DFT results

Compound, Symmetry, System, Functional, Remark, Result
Pt(111)/w-AlN(0001)/Pt(111) capacitor in short circuit, -, "ferroelectric: 8 cation layers, single domain, electrodes: FCC Pt strained to the ferroelectric, interfaces: abrupt", r2SCAN+rVV10, not checked against measurements, mean out-of-plane polar cation–anion displacement δ_z in the bulk crystal 0.59 Å
Ga-Zn-O in the amorphous phase (Ga:Zn at. ratio 5:1), -, "Ga atom (bonded to 5 O; to 4 O without the defect; 2.76 Å from the defect) at interstitial H (charge +1; as a hydroxyl; nearest metals Ga at 2.5 Å, Zn at 2.6 Å, Ga at 2.8 Å, Ga at 3.4 Å and Zn at 3.5 Å)", LAK on r2SCAN geometries, such values missed their lab check; a learned potential made the glass; includes a lasting rearrangement of the glass, gallium-71 quadrupolar coupling C_Q 15.3 MHz
reaction C2H2* + O* → CHC* + OH* on the Ru(0001) surface, -, -, optB88-vdW//rev-vdW-DF2, not checked against measurements, reaction energy at infinite separation of the adsorbed species 0.68 eV
"thermal ALD of Ni2Si on Ni-terminated δ-Ni2Si(100) (axes b < a < c) from Ni(EtCp)2, then SiH3Cl", -, "doses: 10 Pa for 2 s then 100 Pa for 10 s, with 5 s purges", a mean-field microkinetic model on rev-vdW-DF2 (worse than guessing on published processes), "this model missed its lab check; growth from the precursor alone may be false; the model has no sink for the precursor's carbon, so any that stays limits growth; some by-products' volatility is assumed; saturation is unsure, as dense layers rebuild the surface; unlimited, CVD-like growth from an endless supply of gas, with solid C favoured; not yet steady", net per-cycle Ni growth at 200 °C 0.17 atoms/nm²; net per-cycle Si growth at 200 °C 0.084 atoms/nm²
Nb5Pt3O, P63/mcm, crystal structure from r2SCAN, LAK + Boltzmann transport with a constant mean free path, the same calculation in r2SCAN missed its lab check; the mean Hall coefficient's sign depends on the scattering that is assumed; may not be converged; so anisotropic that a polycrystal's value can lie far from the mean, "low-field Hall coefficient R_0 for H ∥ a at T = 295 K 3.98 ×10⁻¹⁰ m³/C; weak-field ordinary Hall constant at 295 K for a c-axis field (positive if hole-like) 6.88 ×10⁻¹⁰ m³/C; ordinary ⟨R_H⟩ (295 K, B → 0, orientation average) 4.95 ×10⁻¹⁰ m³/C"
an isolated pair of neutral H and Lu atoms, -, "lowest electronic state found, head-on collision, by centre-of-mass energy", scalar-relativistic CCSD(T), not checked against measurements, apsis of the collision at 1000 eV 0.2204 Å; apsis of the collision at 3000 eV 0.1266 Å
an isolated pair of neutral F and Ge atoms, -, "lowest electronic state found, head-on collision, by centre-of-mass energy", scalar-relativistic Hartree-Fock, not checked against measurements, apsis of the collision at 1000 eV 0.414 Å; apsis of the collision at 3000 eV 0.2696 Å
gaseous ZrCl2(NH2)2, -, name: diamidodichlorozirconium, ωB97M-V//ωB97X-D3(BJ), not checked against measurements, ionisation energy (vertical) 9.93 eV; IP_ad 9.18 eV; EA_ad 0.52 eV; anion VDE 1.10 eV
(001)-oriented polar orthorhombic Hf0.5Zr0.5O2 (space group Pca2_1) between short-circuited (110)-oriented molybdenum electrodes, -, "8 cation planes thick, ordered alloy, bcc Mo strained to fit the film, abrupt single-domain model, polarization counted from cubic fluorite, with W in place of all the outermost cations and 1 O added for each outermost cation at its top interface, polarized away from the top interface, planes counted from the interface that the polarization points away from", r2SCAN+rVV10, not checked against measurements; the film became distorted at an interface, layer-resolved density of states at E_F for cation layer 1 0.75 per eV per cation; layer-resolved density of states at E_F for cation layer 2 0.016 per eV per cation; layer-resolved density of states at E_F for cation layer 3 0.0010 per eV per cation; layer-resolved density of states at E_F for cation layer 4 7.6e-05 per eV per cation; layer-resolved density of states at E_F for cation layer 5 4.3e-05 per eV per cation; layer-resolved density of states at E_F for cation layer 6 0.00055 per eV per cation
wurtzite AlN, P63mc, "B on Al's site next to a vacancy of Al, charge -3, atom: N with 3 Al at 1.78 to 1.79 Å, 2.1 Å from the defect", PBEsol ΔSCF on r2SCAN geometries, such values missed their lab check, N 1s binding energy shift with respect to the pristine bulk -2.96 eV
amorphous Si3N4 with 4.3 NH2 and 4.3 NH per nm², -, "reaction [C2H3O2]* + Hf(MeCp)2Me2 → Me* + [C2H3O2]Hf(MeCp)2Me (Hf(MeCp)2Me2 = dimethylbis(methylcyclopentadienyl)hafnium) at a full inhibitor layer of acetic acid (bound by AcOH + NH2* → C2H3O2* + NH3; 4.3 per nm²), 1.16 nm² cell", r2SCAN+rVV10, an unconfirmed saddle; one patch of a glass that a learned potential made; the slab has a lower form, Bader net atomic charge of the reacting Si at the saddle point 3.04 e; Bader net atomic charge of the reacting O at the saddle point -1.37 e; Bader net atomic charge of the reacting Hf at the saddle point 2.17 e; Bader net atomic charge of the reacting C at the saddle point -0.69 e
heterobilayer with SnSe2 on top of polar CuInP2Se6, -, "√3×√3-on-1×1 heterostructure, rotation angle θ = 30°, misfit strain in the polar layer, which is polarized away from the SnSe2 on its Cu-free side", rev-vdW-DF2 with spin-orbit coupling, not checked against measurements, valence band offset (SnSe2 VBM minus polar-layer VBM) 0.087 eV; valence-band maximum (VBM) energy of SnSe2 aligned to the vacuum beneath the polar layer -5.656 eV; ΔE_C (SnSe2 − polar layer) 0.150 eV; SnSe2 conduction band edge position versus the vacuum level outside the polar layer's bottom surface -4.949 eV